First-principles data

With optPBE-vdW, we obtain for a Se(Bi)^× center (site 2 of 2) in monoclinic dibismuth triselenide [P2_1/m] (40-atom cell, Se-rich) (remark: doubtful: it includes the strain energy of another functional's geometry) an E_form of 1.04 eV.

With BEEF-vdW, we obtain for monoclinic Hf7TiCo4Au4 [Cm] a DOS near EF (about ±0.4 eV) of 0.672 states/eV per atom.

Calculations on monoclinic K2VBr6(110) surface [C2/m] (11.7 Å film) with PBEsol+DMFT yield a long-time d-shell moment in the paramagnet (maximum over sites) of 1.125 μB and a maximum short-time (τ = 0) d-shell moment of 1.743 μB.

With DFT-HSE06, we obtain for S substituting for O in Fe3AuO [Cmcm] (1 in 6) a substitutional energy of 2.60 eV.

With DFT-r2SCAN, we obtain for a V(Ir)^× center (next to 8 Ir and 4 Rh) in tetragonal Ir3Rh2 [I4/mmm] (25-atom cell) an average displacement of first-nearest-neighbor atoms away from the defect site of -0.024 Å and a maximum atomic displacement in the host lattice of 0.049 Å.

With DFT-PBEsol, we obtain for cubic TiRhAs [F-43m] an isotropic aggregate VP of 5.786 km/s, a S-wave velocity of the polycrystalline material of 2.816 km/s and a θD from the mean sound velocity of 370.1 K.

Calculations on a H(i)^× center in trigonal Al3BN2P2 [P3m1] (32-atom cell) with vdW-DF-cx yield a DOS near EF (about ±0.4 eV) of 0.053 states/eV per atom.

With vdW-DF3-opt1, we obtain for an I(S) center (next to 2 Cu and 2 Ge) in orthorhombic copper germanium sulphide [Imm2] (1 in 15) a DOS near EF (about ±0.4 eV) of 0.157 states/eV per atom.

With MACE-MPA-0 (machine-learned potential), we obtain for orthorhombic FeCo2Ge2 [Pmma] a ΔEf of -0.17 eV/atom.

With DFT-PBEsol, we obtain for hexagonal Mg6YAg4 [P-6m2] a DOS near EF (about ±0.4 eV) of 0.434 states/eV per atom.

With DFT-PBEsol, we obtain for an In(Cu) center (site 2 of 3) in γ-cupric molybdate (1 in 6) a max. atomic spin moment ms of 0.459 μB.

With DFT-r2SCAN, we obtain for an I(Te) center (site 2 of 3) in trigonal Cd2Zn2SeTe3 [P3m1] (1 in 12) a substitutional energy of 0.82 eV.

With DFT-r2SCAN, we obtain for Cd5HgTe6 [P31m] a calculated density of 5.985 g cm⁻³, an average nearest-neighbor distance ⟨dNN⟩ of 2.840 Å, an a of 8.025 Å, a cell parameter along the c axis of 7.603 Å, an avg. distance from Hg to its 4 NNs of 2.849 Å and an avg. distance from Cd to its 4 NNs of 2.840 Å.

With PET-OMAD-S (machine-learned potential), we obtain for a Zr(Zn)^× center in monoclinic ZrCu9Zn2 [C2/m] (36-atom cell, from the pure elements) an E_form of -1.04 eV.

With DFT-r2SCAN, we obtain for a Zr(Ni)^× center in cubic ScZrNi2 [Fm-3m] (32-atom cell) an average displacement of first-nearest-neighbor atoms away from the defect site of 0.106 Å and a maximum atomic displacement in the host lattice of 0.126 Å.

Calculations on an As(S) center (site 5 of 6) in trigonal HfZrPtS6 [P3m1] (1 in 24) with r2SCAN+D3(BJ) yield an a of 3.625 Å, a cell parameter along the c axis of 16.79 Å, an average nearest-neighbor distance at the 3-coordinate dopant site of 2.447 Å and a relative change in mean atomic volume of 0.185 %.